DFT-PBEsol gives the niobium molybdenum oxide Nb2MoO8 (Cmm2) (+1% (001) biaxial strain) an average electron effective mass of 1.38 mₑ. DFT-HSE06 gives NiBaSe2O8 (R-3) a k at 589 nm of 0.000. DFT-r2SCAN gives the gold indium sulfide AuInS2 (P4_2/m) a G_H of 5.88 GPa, an isotropic Young's modulus in the Voigt–Reuss–Hill (VRH) scheme of 14.82 GPa, a stiffness matrix element C11 of 12.27 GPa, a stiffness matrix element C12 of 3.23 GPa and a stiffness matrix element C13 of 5.85 GPa. DFT-PBEsol predicts that the tungsten palladium gallium sulfide W4PdGaS8 (F-43m) (remark: doubtful: the average over energy may be far from the value at the Fermi level itself, and can even change the other way) has a density of states N(E) averaged over approximately E_F ± 0.4 eV of 0.451 states/eV per atom. DFT-PBEsol gives the Co-Ni-Cu compound Co2NiCu3 (P3m1) a cell parameter a of 2.469 Å, a c of 12.35 Å, a mass per unit volume of 9.350 g/cm^3 and an average nearest-neighbour interatomic distance of 2.452 Å. MACE-MPA-0 (machine-learned potential) gives the Mo-Pd-Ag compound MoPd4Ag (Pmmm) a cell volume per atom of 15.7 A^3/atom. GW (G0W0@LDA) gives the Hf-Pd-Pb compound HfPdPb (F-43m) a calculated E_gap of 0.45 eV. r²SCAN+D3(BJ) gives Sn5S6Te4 (P3m1) (+1.6% biaxial strain parallel to (0001), zero out-of-plane strain) (remark: doubtful) an energy relative to the unstrained structure of 4.943 meV per atom.